We ran HSE06 on a (11-20)-oriented surface of Ga4NP2Sb in P3m1 (9.5 Å film) and found that its IP is 4.94 eV. We ran PBEsol on a (110)-oriented surface of ordered FrBr0.4I0.6 in C2/m (10.1 Å film) and found that its IP is 5.12 eV. We ran HISS+SOC on a (110)-oriented surface of chalcopyrite CdSnSb2 (9.2 Å film) and found that its IP is 5.05 eV. When a two-dimensional structure of ReSeTe in P-1 (2 layers) is calculated with rev-vdW-DF2, the IP is 4.92 eV. We ran HSE06 on the (010) surface of CdSbO2Cl in P21/m (10.0 Å film) and found that its IP is 6.79 eV. We ran r2SCAN+rVV10 on a (100)-oriented surface of CdHg2Zn2Se5 in Imm2 (6.2 Å film) and found that its IP is 5.39 eV. When a (10-10)-oriented surface of KRhSe2 in P-3m1 (9.9 Å film) is calculated with r²SCAN, the IP is 4.17 eV. When a (100)-oriented surface of BaMgO2 in P4/nmm (9.8 Å film) is calculated with r2SCAN+D4, the IP is 4.15 eV. We ran sX-LDA on a (100)-oriented surface of KNaCdSnS4 in I-4 (17.4 Å film) and found that its IP is 6.61 eV. We ran r2SCAN+rVV10 on a (100)-oriented surface of YNiO3 in Pnma (5.5 Å film) and found that its IP is 5.98 eV. We ran MS0 on a (110)-oriented surface of SnS2 in I-42d (6.1 Å film) and found that its IP is 6.81 eV. In the lab, SnS2 (P-3m1) shows an ionisation energy of 6.44 eV (single crystal, 300 K, slight surface contamination, possible band bending, XPS). When a (100)-oriented surface of orthorhombic perovskite ZnGeO3 (10.1 Å film) is calculated with PBEsol, the IP is 6.73 eV. When a (110)-oriented surface of Nb2Te3 in P21/m (9.5 Å film) is calculated with HISS, the IP is 4.20 eV. When a (100)-oriented surface of Zr2PtSi2 in P4/mbm (6.3 Å film) is calculated with PBEsol, the IP is 3.84 eV. When a (001)-oriented surface of Cs3AuGe4 in Pmmn (12.2 Å film) is calculated with vdW-DF3-opt1, the IP is 3.03 eV. We ran rVV10 on a sheet of Sb2SSeTe in C2/m (2 layers) and found that its IP is 5.16 eV. When the (101) surface of Zr2TiO6 in P42/mnm (8.5 Å film) is calculated with HSE06, the IP is 8.79 eV. When a two-dimensional structure of ordered Hf0.25Zr0.75Se2 in R-3m (3 layers) is calculated with rev-vdW-DF2, the IP is 5.77 eV. We ran HSEsol on a (100)-oriented surface of Mg2AgAlSe4 in I-42m (5.9 Å film) and found that its IP is 6.41 eV. When a (10-10)-oriented surface of K2HF in R-3m (6.7 Å film) is calculated with r2SCAN+D4, the IP is 2.90 eV. When the (110) surface of Cs2CrF6 in Fm-3m (12.6 Å film) is calculated with r2SCAN+rVV10, the IP is 6.52 eV. We ran PBEsol on a (10-10)-oriented surface of MgHfAs2 in R-3m (5.5 Å film) and found that its IP is 4.10 eV. We ran r²SCAN on the (100) surface of ZnTa2O6 in Imm2 (5.6 Å film) and found that its IP is 7.10 eV. We ran HSE06 on the (100) surface of Sr2TiPtO6 in I4/m (8.2 Å film) and found that its IP is 6.35 eV.